Computed values

NbC (P63/mmc), on the lattice of NbN
functional: DFT (r2SCAN)
density of states within about 0.2 eV of the Fermi level: 0.515 states/eV per atom
mean Fermi velocity: 4.531 10⁵ m/s

Mg3ZnO4 (Cmmm), -2% biaxial strain in the (001) plane
functional: DFT (PBEsol)
lattice constant a: 5.851 Å
lattice constant b: 8.281 Å
lattice constant c: 3.027 Å
density: 4.581 g/cm³
mean distance to the nearest neighbour: 2.065 Å
shortest distance from Mg to its first shell of neighbours: 2.050 Å